Within DFT (r2SCAN), Rb5DyO4 (Pmmn, #59) is found to have a ΔE_f of -1.82 eV per atom. In the lab, TaS2 (phase not stated) shows a formation enthalpy of -354 kJ/mol (298.15 K). Within vdW-DF3-opt2, 3R-TaS2 (R3m, #160) is found to have a ΔE_f of -1.14 eV per atom. Within hybrid DFT (HSE06), Zn4BeS5 (I-4m2, #119) is found to have a ΔE_f of -0.99 eV per atom. Within HSE06+D3, Bi4As2Te3 (P-3m1, #164) is found to have a ΔE_f of -0.14 eV per atom.